Calculated properties

1. Ge(110):H, reaction Cl(g) + H* → HCl(g) (abstraction by a radical) at a surface Ge atom, periodic surface cell, 1.36 nm²: rev-vdW-DF2//r2SCAN+rVV10 (remark: not checked against measurements) reaction energy (from the separated reactants to the separated products) -1.55 eV, reaction energy (from the separated reactants to the adsorbed products, before desorption) -1.77 eV, desorption energy of the gaseous product 0.22 eV
2. AlHF* dissociation to AlH* + F* on the RuAl(110) surface exposing both Al and Ru: optB88-vdW//rev-vdW-DF2 (remark: the same calculation in rev-vdW-DF2 missed its lab check; the top lies below the separated reactants or products) activation barrier from the adsorbed reactant 1.31 eV
3. a-ZnSnO₃, reaction Sn-O + H2 → Sn-H + H-O of one molecule with one Sn-O bond, single reaction site chosen for low E_product, 1.96 Å bond, first shell of attacked Sn: 5 O, of leaving O: 1 Sn and 2 Zn, θ at O = 110° and 112° relative to the bond: r2SCAN on r2SCAN+rVV10 geometries (remark: not checked against measurements; a learned potential made the glass; the search is unsure in glasses with a metal) energy of the molecule beside the bond before it reacts (relative to the free gas and the empty glass) 0.74 eV
4. 4H-silicon carbide, Fe substitutional on Si (FeSi), at the h site of Si, total magnetic moment 5 μ_B for q = -1 and 4 μ_B for q = -2: DD-r2SCAN mass-weighted displacement ΔQ between the charge states (-1/-2) 0.47 amu^½ Å, largest displacement of an atom between the charge states (-1/-2) 0.05 Å
5. MgF₂(110), reaction Mg* + 2 F* + iPrOH(g) → Mg vacancy + MgF(OiPr)(g) + HF(g) at a top Mg atom (originally bonded to 5 F), 1.58 nm^2 surface supercell: ωB97M-V//r2SCAN+rVV10 (remark: r2SCAN+rVV10 missed its lab check on which materials etch) overall reaction energy per atom removed 6.60 eV
6. reaction TiCpCl3* → Ti(cyclo[CCHCHCHCH])Cl3* + H* on Si-terminated C54-TiSi2(111) precovered with 3.7 N(CH3)2 per nm², cell cross-section 1.36 nm^2: RPBE//rev-vdW-DF2 (remark: the layer rearranges into a higher form than its reference, and a lower one may exist) energy of the transition state relative to the gas-phase reactant 3.67 eV, energy of the transition state less that on the clean surface, both relative to the gas 1.95 eV
7. transition state of the gas-phase ligand exchange Ru(acac)2(CO)2 + AlCl3 → Ru(acac)Cl(CO)2 + Al(acac)Cl2, singlet path, step 2 of 2; acac: acetylacetonate: ωB97X-D3(BJ) Al-O distance (bond that the reaction forms) 1.83 Å, Al-O Mayer bond order (bond that the reaction forms) 1.08
8. 2H-molybdenum disulfide [P6₃/mmc, No. 194], defect pair of a N substitutional on S and a Ti substitutional on Mo (NS–TiMo), 2H polytype, at the measured lattice, charge -1, Cs symmetry, atom: the defect's N, with 1 Ti and 2 Mo as neighbours: r²SCAN on-site force constant (stiffest axis, with all other atoms held) 18.2 eV/Å², on-site force constant (middle axis, with all other atoms held) 14.6 eV/Å², on-site force constant (softest axis, with all other atoms held) 13.1 eV/Å²
9. bare Au(111) surface, ordered monolayer of the phosphonic acid C18H39O3P (R-PO(OH)2 → RPO3* + H2, R = octadecyl), coverage 3.92 molecules nm⁻², 2 per surface cell: optB88-vdW on rev-vdW-DF2 geometries (remark: not checked against measurements; without the herringbone reconstruction) reaction energy per molecule (from the uncoated surface and the gas, negative if favourable) -0.85 eV
10. initially bare monoclinic HfO2(-111), then modified (added HBr: 6.9 per nm²), recoil ejection of HBr from the surface, kick along the outward normal to the group HBr as a whole, which has no covalent bonds to the surface and whose Br is outermost, 1.31 nm² cell at 0 K: HSE06 on r2SCAN geometries (remark: not checked against measurements) frozen-atom removal energy (to take neutral HBr far away with every atom frozen) 0.28 eV
11. clean Ir(111) surface, C atom (in C7H9; bonded to H and 2 C, and to Ir of the surface; C-C 1.49 to 1.50 Å, C-surface Ir 2.12 Å) of the adsorbed product of the step Ru(EtCp)2 → Ru(EtCp)* + EtCp*, adsorbed at an areal density of 0.98/nm²: r2SCAN ΔSCF on r2SCAN+rVV10 geometries (remark: its lab check passed, but had no case like this; the product may have lower forms) core-level C 1s binding energy (from the Fermi level, calibrated to one measured line) 283.86 eV
12. alpha-alumina [R-3c, No. 167], defect pair of a F substitutional on O and a Ge substitutional on Al (FO–GeAl), charge +1, spin 1/2, about C1 symmetry, nucleus: Al with 6 O at 1.86 to 1.97 Å, 3.55 Å from the atom with the most spin: r2SCAN on HSE06 geometries (remark: this charge is never the stable one) quadrupole coupling eQVzz/h of ²⁷Al 1.96 MHz, net spin on the atom (in its Voronoi cell) 0.003 electrons
13. reaction Zr(N(CH3)2)3(Cp)* → Zr(N(CH3)2)3* + (Cp)* on Al-terminated D023-ZrAl3(110): RPBE//rev-vdW-DF2 (remark: only an estimate, as no saddle converged; the reactant is unbound in this method, so this means little) activation barrier from the adsorbed reactant 1.11 eV
14. a-In-Zn-O (cation ratio In:Zn = 2:1), Zn atom (bonded to 5 O at 2.00 to 2.24 Å), quenched, defect-free, sample ID 4: HSE06 on r2SCAN geometries (remark: such values missed their lab check; a learned potential made the glass) quadrupole coupling C_Q of ⁶⁷Zn 18.3 MHz
15. (2×1)-reconstructed Si(100) carrying one F on every dimer atom, etch step (*Si)2(*SiF)SiF + F(g) → (*Si)2SiF2 + *SiF• (F• breaking the Si-Si dimer bond; biaxially strained by +2%), 1.23 nm^2 surface supercell: r2SCAN+rVV10 length of the new Si-F bond in the product 1.61 Å
16. a-In-Ga-O (cation ratio In:Ga = 3:1), O atom (neighbours Ga at 1.85 Å (which has 4 O), In at 2.14 Å (5 O), In at 2.18 Å (5 O); 2.61 Å from the defect) at an O vacancy (charge 0; the missing O was bonded to 3 In and 1 Ga; nearest metals In at 1.5 Å, In at 2.4 Å, Ga at 2.5 Å, In at 2.6 Å and In at 2.8 Å), broadened by 1 eV, energy scale aligned to the experimental peak of ZnO: LAK with a full core hole on r2SCAN geometries (remark: not checked against measurements; a learned potential made the glass; it may ionize in a larger cell; includes a lasting rearrangement of the glass) peak cross-section of the O K-edge absorption (1st of 3 peaks) 0.99 Mb, peak cross-section of the O K-edge absorption (2nd of 3 peaks) 0.81 Mb, peak cross-section of the O K-edge absorption (3rd of 3 peaks) 0.44 Mb
17. gaseous V(OH)3, name: trihydroxovanadium: G0W0@ωB97X-D3(BJ)//ωB97X-D3(BJ) (remark: not checked against measurements) binding energy of occupied level 1 (counted from the highest, with levels of like energy grouped) 8.6 eV, binding energy of occupied level 2 (counted from the highest, with levels of like energy grouped) 9.0 eV, binding energy of occupied level 3 (counted from the highest, with levels of like energy grouped) 11.2 eV, binding energy of occupied level 4 (counted from the highest, with levels of like energy grouped) 11.9 eV, binding energy of occupied level 5 (counted from the highest, with levels of like energy grouped) 12.3 eV, binding energy of occupied level 6 (counted from the highest, with levels of like energy grouped) 12.7 eV
18. SiFCH3 adsorbed on Si-terminated HfSi(210) (axes b < c < a): RPBE//rev-vdW-DF2 (remark: the same calculation in rev-vdW-DF2 missed its lab check) formation energy (against CH4(g), SiH4(g), HF(g) and H2(g)) -0.83 eV
19. strontium and germanium co-doped zinc blende GaN, 16.7 at.% Sr and 16.7 at.% Ge on the cation sublattice, cell and ions relaxed to zero stress, single Ga₃₂Sr₈Ge₈N₄₈ SQS cell: HSE06 on r2SCAN+rVV10 geometries (remark: not checked against measurements) highest filled level relative to the wurtzite phase's (aligned at the anions) 0.08 eV, lowest empty level relative to the wurtzite phase's (aligned at the anions) -0.06 eV
20. the aqueous cleavage of the Si-O bond of Si(OH)2F-OSi(OH)3 (a cluster model of SiO2) by acid hydrolysis with H3O⁺, 4 further explicit waters, etchant at 1 mol/L, associative path: ωB97M-V/SMD//B3LYP-D4 (remark: this method missed its lab check; probably too high, as the hydronium must stay beside the bond) Gibbs energy of the reactant complex relative to the separated reactants (25 °C) 15.7 kJ/mol, Gibbs energy of the first transition state relative to the separated reactants (Si-O forms, 25 °C) 45.8 kJ/mol, Gibbs energy of the second intermediate relative to the separated reactants (adduct, 25 °C) 58.6 kJ/mol, Gibbs energy of the third transition state relative to the separated reactants (H transfer, 25 °C) 68.2 kJ/mol, Gibbs energy of the third intermediate relative to the separated reactants (adduct, 25 °C) 63.8 kJ/mol, Gibbs energy of the fourth transition state relative to the separated reactants (Si-O breaks, 25 °C) 64.2 kJ/mol
21. the reaction SiH3N(CH3)2* → SiH2N(CH3)2* + H* on Ru/Si-terminated CsCl-type RuSi(110) precovered with 2.1 tmm per nm², 0.97 nm² cell, tmm: trimethylenemethane: rev-vdW-DF2 (remark: this method missed its lab check on clean surfaces' barriers; an adsorbed state may be short-lived; it may split as it lands) activation barrier from the adsorbed reactant 0.34 eV
22. sinoite (disilicon dinitride oxide), Sc substitutional on Si (ScSi), charge 0, spin 1/2, about C1 symmetry, nucleus: N with 2 Si at 1.75 Å and 1 Sc at 2.19 Å, with the most spin: HSE06 net p spin on the atom (in its PAW sphere) 0.513 electrons
23. clean p(2×2)-reconstructed Ge(100) surface with asymmetric (buckled) dimers after uptake of 4.7 I atoms/nm², removal of one surface atom as GeI(g), 1.28 nm^2 surface supercell: rev-vdW-DF2//r2SCAN+rVV10 (remark: not checked against measurements; an upper bound) removal energy (at the easiest site found, with any ligands taken from the surface) 3.59 eV
24. β-Si₃N₄(0001) (NH₂: 6.0/nm², NH: 6.0/nm²), reaction N-AlEt2* + NH3 + NH3 → N-AlEt(NH2)* + C2H6 + NH3 (co-reactant's ligand exchange; following N-H* + AlEt3 → N-AlEt2* + C2H6; the grafted Al is bonded to one N and two NH2 of the surface), slab area 1.50 nm² per cell: HSE06-D3(BJ)//r2SCAN+rVV10 (remark: not checked against measurements; includes a rearrangement of the surface; other bonds change too) co-adsorption energy of both molecules before reaction (negative if bound) -1.24 eV
25. amorphous In-Ga-Zn oxide (In:Ga:Zn = 2:1:1), Ga atom (bonded to 5 O; 3.08 Å from the defect) at an O vacancy holding one H (charge +1; as H on metal; the missing O was bonded to 3 In; nearest metals In at 1.9 Å, In at 2.1 Å, In at 2.3 Å, In at 3.1 Å and Ga at 3.3 Å): LAK on r2SCAN geometries (remark: such values missed their lab check; a learned potential made the glass) quadrupole coupling C_Q of ⁷¹Ga 15.4 MHz
26. O vacancy with added 2 Cl near the interface of SiO2 on Si(001) (model 2), depth in Si = 0.8 Å, relative to interface 1: TASK (remark: one site in one model; one charge is only metastable; the same calculation in HSE06 missed its lab check) transition level above valence band of Si (+2/+1) -0.22 eV
27. oxidation of the In–As bond in the InAs cluster model In(OH)₂(H₂O)-AsH₂ by H₂O₂ in aqueous solution, no additional explicit water molecules, 1 M etchant, stepwise oxidation: DLPNO-CCSD(T)/CBS//B3LYP-D4 plus ωB97M-V/SMD solvation (remark: this method missed its lab check; includes the metal's uptake of water; the metal may hold too few waters) Gibbs energy of the reactant complex relative to the separated reactants (25 °C) 6.8 kJ/mol, Gibbs energy of the first transition state relative to the separated reactants (As-O forms, O-O breaks and H transfer, 25 °C) 102.4 kJ/mol, Gibbs energy of the first intermediate relative to the separated reactants (with the bond whole and no new group other than water on the metal after the oxidant has split, 25 °C) -228.9 kJ/mol, Gibbs energy of the second intermediate relative to the separated reactants (with the bond whole and no new group other than water on the metal after the oxidant has split, 25 °C) -253.9 kJ/mol, Gibbs energy of the third transition state relative to the separated reactants (In-O forms, 25 °C) -241.3 kJ/mol, Gibbs energy of the third intermediate relative to the separated reactants (with the bond whole and a new group other than water on the metal after the oxidant has split, 25 °C) -255.7 kJ/mol
28. m-phase HfO₂ (P21/c) containing barium at 3.12% and molybdenum at 3.12% of all cations, cell and ions relaxed to zero stress, single Hf₃₀BaMoO₆₄ SQS cell: PBEsol mean static permittivity (at fixed strain) 20.0, lowest principal static permittivity (at fixed strain) 16.2, middle principal static permittivity (at fixed strain) 20.9, highest principal static permittivity (at fixed strain) 22.8
29. polar orthorhombic (Pca21) Hf₀.₅Zr₀.₅O₂ with Y on 6.25% of the cation sites and Ta on 6.25% of the cation sites, epitaxially strained to the (001) plane of the polar phase at -2% biaxial strain, in its own lowest-energy orientation, single Hf₁₄Zr₁₄Y₂Ta₂O₆₄ SQS: r2SCAN+rVV10 (remark: not checked against measurements) shortest edge of the pseudocubic cell 4.949 Å, middle edge of the pseudocubic cell 5.150 Å, longest edge of the pseudocubic cell 5.274 Å
30. C [Fd-3m], F on C's site, charge -1, 2 unpaired electrons: r2SCAN + T-matrix (remark: not checked against measurements; leaves out scattering by the defect's spin or reorientation) lowest resonant phonon-scattering frequency (sharp or broad, from the scattering phase shifts) 7.0 THz
31. Al(CH₃)F adsorbed on the (10-11) facet of Ni₂Al₃ with Al as the terminating layer: optB88-vdW//rev-vdW-DF2 (remark: the same calculation in rev-vdW-DF2 missed its lab check) formation energy (against Al(s), CH4(g), HF(g) and H2(g)) -2.09 eV
32. clean Ta(110) surface, surface Ta atom (bonded to 10 Ta, and to Cl of the adsorbate; level with the adsorbate-free surface's top heavy atom; one of 5 alike) beside the adsorbed product of the step SiH2Cl* → SiH2* + Cl* (earlier: SiH2Cl2 dissociates at its bond to Cl), adsorbed at an areal density of 0.81/nm²: r2SCAN+rVV10 (remark: the product may have lower forms) shortest bond length Ta-Ta 2.81 Å, longest bond length Ta-Ta 3.42 Å, bond length Ta-Cl (to the adsorbate) 2.58 Å